| formula | symmetry | case | method | remark | result |
|---|---|---|---|---|---|
| Ba₂HF₃ | R3m | - | PET-MAD-S 1.6 (machine-learned potential) | - | shear modulus (Hill average) 27.19 GPa; Young's modulus (Hill average) 69.40 GPa; elastic constant C11 89.80 GPa; elastic constant C12 33.90 GPa; elastic constant C13 31.23 GPa; elastic constant C33 92.28 GPa |
| CoSi | - | film, in (001) orientation,, about 9 Å thick, with Fe for the outermost Co | DFT (PBEsol) | - | work function 4.53 eV |
| In₃Ga₃Se₄Te₂ | Cm | free-standing 2D crystal, 2 layers | revPBE+D3(BJ) | doubtful | electron affinity 4.08 eV |
| CuO | P42/mmc | (101) surface, 10.1 Å film | DFT (PBEsol) | - | surface energy 0.77 J/m² |